Computed values

Crystal; Space group; System; Method; Result
CaPbSb4O12; P-31m, No. 162; uniaxially strained by -2% along [1-100]; PET-MAD-S 1.6 (machine-learned potential); "E(ε) − E(0) 3.172 meV/atom; uniaxial stress σ (positive in tension) -3.533 GPa"
CoPtGeSi; Pm, No. 6; -; PET-OMat-S (machine-learned potential); bulk modulus B 163 GPa